Simulation summary

## hexagonal I$_{2}$PPbY (P$\bar{6}$m2)
PBE+D3(BJ) results
hole conductivity effective mass (directional harmonic mean): 0.869 m_e

## Br$_{4}$NaSb, free-standing 2D crystal, in the AgSbBr$_{4}$ lattice
AM05 results
remark: doubtful
hole conductivity effective mass (directional harmonic mean): 2.194 m_e

## orthorhombic CdF$_{2}$H$_{2}$Zn (Cmmm)
DFT (PBE) results
remark: doubtful
hole conductivity effective mass (directional harmonic mean): 0.619 m_e

## trigonal AlGa$_{2}$InO$_{6}$ (P$\bar{3}$m1)
r2SCAN meta-GGA results
hole conductivity effective mass (directional harmonic mean): 1.749 m_e
isotropic shear modulus μ (Hill approximation): 80.59 GPa
Young's modulus (Voigt–Reuss–Hill average): 214.3 GPa
stiffness matrix element C11: 315.3 GPa
stiffness matrix element C12: 205.9 GPa

## trigonal Pb$_{6}$S$_{5}$Se (P$\bar{3}$m1)
DFT (PBE) results
remark: doubtful: the gap is so narrow that the bands may be inverted
hole conductivity effective mass (directional harmonic mean): 0.101 m_e

## trigonal In$_{2}$SSe (P3m1)
r²SCAN+D3(BJ) results
hole conductivity effective mass (directional harmonic mean): 0.293 m_e

## orthorhombic BiNbO$_{6}$Sr$_{2}$ (Pmm2)
DFT (PBEsol) results
remark: doubtful
hole conductivity effective mass (directional harmonic mean): 1.148 m_e

## tetragonal HZO (HfZrO$_{4}$) (P$\bar{4}$m2), +1% uniaxial deformation along [110]
DFT (PBE) results
remark: doubtful
hole conductivity effective mass (directional harmonic mean): 1.520 m_e

## ScAlO3 (C2/c), at 12 GPa
r2SCAN meta-GGA results
hole conductivity effective mass (directional harmonic mean): 0.935 m_e

## monoclinic SSe$_{3}$W$_{2}$ (Cm), +3% biaxial strain parallel to (100)
DFT-LDA results
hole conductivity effective mass (directional harmonic mean): 0.641 m_e
strain energy: 25.17 meV/atom
⟨σ$_{∥}$⟩ (tension positive): 6.990 GPa

## monoclinic sodium carbonate (Na$_{2}$CO$_{3}$) (C2/m)
r2SCAN meta-GGA results
hole conductivity effective mass (directional harmonic mean): 3.039 m_e

## monoclinic O$_{4}$Sn$_{3}$Sr (Cm)
DFT (PBE) results
remark: doubtful
hole conductivity effective mass (directional harmonic mean): 1.102 m_e

## alpha-beryllium chloride (Ibam), +1% biaxial strain parallel to (100)
rVV10 results
hole conductivity effective mass (directional harmonic mean): 2.793 m_e
strain energy: 0.630 meV/atom
⟨σ$_{∥}$⟩ (tension positive): 0.462 GPa

## monoclinic CdMgO$_{3}$Zn (P2$_{1}$), -1.5% biaxial strain parallel to (001)
vdW-DF-C09 results
hole conductivity effective mass (directional harmonic mean): 0.713 m_e

## orthorhombic NbO$_{6}$Pb$_{2}$Sc (Amm2), -0.5% biaxial strain parallel to (001)
MS2 results
hole conductivity effective mass (directional harmonic mean): 0.569 m_e
strain energy: 0.668 meV/atom
⟨σ$_{∥}$⟩ (tension positive): -1.287 GPa

## orthorhombic AsNb$_{2}$O$_{10}$Ta (Amm2)
r2SCAN meta-GGA results
remark: doubtful
hole conductivity effective mass (directional harmonic mean): 1.972 m_e

## FeGa3 (P42/mnm), +2.4% biaxial strain in the (001) plane, other dimensions held
LAK results
hole conductivity effective mass (directional harmonic mean): 1.584 m_e

## monoclinic NbO$_{5}$Ta (P2$_{1}$/m)
DFT (PBE) results
hole conductivity effective mass (directional harmonic mean): 2.446 m_e

## tetragonal Al$_{3}$AsP$_{2}$ (I$\bar{4}$m2)
DFT (PBEsol) results
hole conductivity effective mass (directional harmonic mean): 0.305 m_e
isotropic shear modulus μ (Hill approximation): 43.58 GPa
Young's modulus (Voigt–Reuss–Hill average): 111.0 GPa
stiffness matrix element C11: 149.0 GPa
stiffness matrix element C12: 34.80 GPa

## tetragonal GeO$_{8}$SiZr$_{2}$ (I$\bar{4}$), -3.6% strain along the [001] axis, no transverse cell relaxation
DFT (PBEsol) results
remark: doubtful
hole conductivity effective mass (directional harmonic mean): 2.411 m_e

## tetragonal PbTiO3 (P4mm), +1.6% uniaxial strain along [110], other dimensions held
DFT (PBEsol) results
hole conductivity effective mass (directional harmonic mean): 0.489 m_e
strain energy: 2.412 meV/atom
uniaxial stress (+ tensile, − compressive): 4.213 GPa

## Ga3AsP2O12 (C2), -0.8% biaxial strain in the (001) plane
DFT (PBEsol) results
remark: doubtful
hole conductivity effective mass (directional harmonic mean): 3.447 m_e

## BiGe2SbTe5 (P3m1)
DFT (PBE) results
hole conductivity effective mass (directional harmonic mean): 0.058 m_e

## monoclinic HgS$_{6}$Zn$_{5}$ (Pm)
r2SCAN meta-GGA results
hole conductivity effective mass (directional harmonic mean): 0.450 m_e

## InGa2AlP4 (Pm), +2% uniaxial strain along [001], other dimensions held
DFT (PBE) results
hole conductivity effective mass (directional harmonic mean): 0.251 m_e
strain energy: 3.506 meV/atom
uniaxial stress (+ tensile, − compressive): 2.616 GPa

## rhombohedral Al$_{2}$LaO$_{6}$Y (R32), +1.2% uniaxial deformation along [11$\bar{2}$0]
r²SCAN+D3(BJ) results
remark: doubtful: the cells may differ in a second way, such as a distortion that only some of them made, so their differences needn't come from the stated change
hole conductivity effective mass (directional harmonic mean): 1.074 m_e
strain energy: 1.003 meV/atom

## monoclinic O$_{5}$Pb$_{2}$S (C2/m)
r2SCAN meta-GGA results
remark: doubtful
hole conductivity effective mass (directional harmonic mean): 1.809 m_e

## tetragonal La$_{2}$LuO$_{6}$Sc (P4/mmm)
DFT (PBE) results
remark: doubtful
hole conductivity effective mass (directional harmonic mean): 0.854 m_e

## monoclinic hafnium silicate (HfSiO$_{4}$) (C2), at a pressure of 4 GPa
optB86b-vdW results
hole conductivity effective mass (directional harmonic mean): 2.957 m_e

## rhombohedral Al$_{6}$O$_{12}$W (R$\bar{3}$)
MS2 results
remark: doubtful
hole conductivity effective mass (directional harmonic mean): 0.996 m_e

## HO$_{3}$PSn, free-standing 2D crystal, +0.75% in-plane uniaxial strain perpendicular to the shortest lattice vector
r2SCAN meta-GGA results
hole conductivity effective mass (directional harmonic mean): 1.833 m_e
strain energy: -0.095 meV/atom
uniaxial stress (tension positive): 0.067 N/m

## tetragonal CNa$_{2}$SeZn$_{2}$ (P4mm), +3% uniaxial deformation along [110]
r2SCAN meta-GGA results
remark: doubtful
hole conductivity effective mass (directional harmonic mean): 0.813 m_e